Computed values

CaMgPH (P3m1) | r²SCAN | E_form -0.9 eV/atom
GaS (gallium sulfide) (Pnnm, orthorhombic) | HSE | E_form -0.7 eV/atom [measured: GaS (hexagonal, P63/mmc): formation enthalpy = -209.2 kJ/mol (298 K)]